Simulation summary

Q: What does LAK on r²SCAN geometries give for a Ga atom (bonded to 4 O; 2.35 Å from the defect) at an O vacancy holding two H (charge +2; as one H on metal and a hydroxyl; the missing O was bonded to 3 Ga; nearest metals Ga at 1.6 Å, Ga at 2.1 Å, Ga at 2.7 Å, Ga at 2.9 Å and In at 3.4 Å) in InGaZnO<sub>4</sub> quenched into the amorphous state at 3 K ps⁻¹ (remark: such values missed their lab check; a learned potential made the glass; includes a lasting rearrangement of the glass; the sign means little, as η is near 1)?
A: The NQCC C_Q for Ga-71 is -21.4 MHz.

Task: estimate the optB88-vdW//rev-vdW-DF2 result for SiHOC(CF<sub>3</sub>)(CHC(CF<sub>3</sub>)(O)) adsorbed on the Ir (211) facet (remark: the same calculation in rev-vdW-DF2 missed its lab check).
Answer: formation energy with respect to gaseous H<sub>2</sub>O, CH<sub>4</sub>, SiH<sub>4</sub>, HF and H<sub>2</sub> 5.24 eV

Q: What does PBE0-D3(BJ)//ωB97X-D3(BJ) give for the gas-phase dissociative electron attachment e⁻ + CF2BrCF2Br → CF2BrCF2 + Br⁻ (parent molecule: 1,2-dibromotetrafluoroethane) (remark: not checked against measurements)?
A: The E<sub>th</sub> (thermochemical, 0 K) is -0.51 eV.

Q: What does r²SCAN+rVV10//rev-vdW-DF2 give for Mo(PF<sub>3</sub>)<sub>3</sub>(ads) on Mo(110) (remark: the same calculation in rev-vdW-DF2 missed its lab check)?
A: The energy of formation from Mo(s), HF(g), PH<sub>3</sub>(g) and H<sub>2</sub>(g) is -8.39 eV.